At the r²SCAN+D3(BJ) level, a neutral S$_{Sb}$ center in triclinic ordered BiSbS$_{0.5}$Te$_{2.5}$ [P$\bar{1}$, triclinic] (30-atom cell) (remark: doubtful: the moment doesn't fit the electron count, so bands are partly filled on this k-mesh) shows a calculated occupied-unoccupied gap of 0.000 eV.

According to GGA-PBEsol, a C$_{N}$ center (site 2 of 4) in monoclinic GeSi$_2$N$_4$ [Cc, monoclinic] (6.25% C) has a M$_{tot}$ per cell of 1 Bohr magnetons and a largest single-site spin moment (m$_{max}$) of 0.224 Bohr magnetons.